Computed values

At the r2SCAN+rVV10 with HSE06 band edges level, a B substitutional on Al (BAl) in zinc-blende AlSb shows an only stable charge state q of 0.00 e.

According to HSE06, a C substitutional on Ge (CGe) in zinc-blende Ge₀.₅Si₀.₅ has an only stable charge state q of 0.00 e.

According to r2SCAN with HSE06 band edges, B on Al's site in zinc-blende AlAs (F-43m) has an only stable charge state q of 0.00 e.

At the r2SCAN with HSE06 band edges level, a Si substitutional on Ti (SiTi) in tetragonal perovskite PbTiO₃ (remark: a further charge may be stable) shows an only stable charge state q of 0.00 e.

At the HSE06 level, an Er substitutional on Ga (ErGa) in CuAu-ordered Ga₀.₅Al₀.₅As (P4̄m2) (alloy with an ordered atomic arrangement) shows an only stable charge state q of 0.00 e.

At the HSE06 level, a vanadium substitutional on Ge in rhombohedral GeTe (remark: this method missed its lab check) shows an only stable charge state q of 0.00 e.

According to r2SCAN with HSE06 band edges, a La substitutional on In (LaIn) in wurtzite InN (P6₃mc) (remark: this method missed its lab check) has an only stable charge state q of 0.00 e.

At the r2SCAN with HSE06 band edges level, K at an interstitial site (Kᵢ) in β-Si₃N₄ (remark: the carriers may be the host's own; a lower state may be missing; a further charge may be stable) shows an only stable charge state q of 1 e.

According to DD-RSH-CAM, a Na substitutional on Cu (NaCu) in cuprite (Cu₂O) has an only stable charge state q of 0.00 e.

According to r2SCAN with HSE06 band edges, Pd at an interstitial site (Pdᵢ) in diamond cubic Si (Fd3̄m) (remark: a lower state may be missing; a further charge may be stable) has an only stable charge state q of 0.00 e.

At the DD-RSH-CAM level, a N substitutional on P (NP) in zinc-blende BP (F4̄3m) shows an only stable charge state q of 0.00 e.

According to DD-RSH-CAM, a Mg substitutional on Zn (MgZn) in sphalerite ZnTe has an only stable charge state q of 0.00 e.

At the HSE06 level, a Pb substitutional on Si (PbSi) in 4H-SiC (2b site, CN = 4 (C), d_avg = 1.89 Å) shows an only stable charge state q of 0.00 e.

According to DD-RSH-CAM, an O substitutional on Se (OSe) in 2H-WSe₂ has an only stable charge state q of 0.00 e.

According to DD-RSH-CAM, an O substitutional on Se (OSe) in wurtzite CdSe has an only stable charge state q of 0.00 e.

According to HSE06, interstitial Ru in zinc-blende GaSb (F-43m) (remark: a lower state may be missing; this method missed its lab check) has an only stable charge state q of 0.00 e.